Simulation summary

Calculations on MnRh₃ [Cmmm, #65] with DFT (r2SCAN) yield a calculated band gap of 0.0 eV.

Calculations on K₂SnP₂ [Ibam, #72] with hybrid DFT (HSE06) yield a calculated band gap of 2.2 eV.

With hybrid DFT (HSE06), we obtain for silver bismuthate [R3̄, #148] a calculated band gap of 0.0 eV. Measurements on AgBiO3 (R-3) find an optical gap of 0.8 eV (diffuse reflectance).

With DFT (r2SCAN), we obtain for Sc₂CuAuC [P4/mmm, #123] a calculated band gap of 0.0 eV.

With hybrid DFT (HSE06), we obtain for Tl₂CdInCl₅ [Immm, #71] a calculated band gap of 3.9 eV.

With DFT (r2SCAN), we obtain for Mg₅Zn₆ [Cmmm, #65] a calculated band gap of 0.0 eV.

With DFT (r2SCAN), we obtain for Sc₂MgRh₄Zn [R3̄m, #166] a calculated band gap of 0.0 eV.

Calculations on Sr₂PaCl₈ [C2/m, #12] with hybrid DFT (HSE06) yield a calculated band gap of 3.3 eV.